Computed values

Compound & System & Functional & Remark & Result \\
\hline
amorphous InGaZnO4 & Ga atom (bonded to 4 O; 3.38 Å from the defect) at an O vacancy holding one H (charge -1; as H on metal; the missing O was bonded to 1 In, 2 Ga and 1 Zn; nearest metals Ga at 2.0 Å, Zn at 2.0 Å, Ga at 2.2 Å, In at 2.4 Å and Zn at 3.3 Å) & HSE06 on r²SCAN geometries & such values missed their lab check; a learned potential made the glass; it may ionize in a larger cell; metals trap two of the electrons, and in HSE06 such forms are almost never as stable as charge +1 & C_Q(⁷¹Ga) -17.3 MHz \\
amorphous 1:4:1 indium-gallium-zinc oxide & Ga atom (with a share of the trapped electrons; neighbours O at 1.84, 1.86 and 1.92 Å; nearest metal In at 2.59 Å; 2.91 Å from the defect) at an O vacancy holding one H (charge -1; as H on metal; the missing O was bonded to 3 Ga; nearest metals Ga at 1.8 Å, Ga at 2.0 Å, Ga at 2.3 Å, In at 2.8 Å and Ga at 2.9 Å) & LAK on r²SCAN geometries & such values missed their lab check; a learned potential made the glass; metals trap two of the electrons, and in HSE06 such forms are almost never as stable as charge +1; includes a lasting rearrangement of the glass & C_Q(⁷¹Ga) -12.8 MHz; asymmetry parameter of the nuclear quadrupole interaction 0.58 \\
amorphous GaZnO_x (Ga/Zn = 5/1) & Ga atom (bonded to 5 O at 1.89 to 1.95 Å), defect-free, quenched sample 1 & r²SCAN with semicore states & such values missed their lab check; a learned potential made the glass & C_Q(⁷¹Ga) 16.7 MHz \\
amorphous 1:3:2 indium-gallium-zinc oxide & Ga atom (bonded to 4 O at 1.79 to 1.89 Å), defect-free, quenched sample 7 & DFT-r2SCAN & such values missed their lab check; a learned potential made the glass & C_Q(⁷¹Ga) -24.9 MHz; asymmetry parameter of the nuclear quadrupole interaction 0.42 \\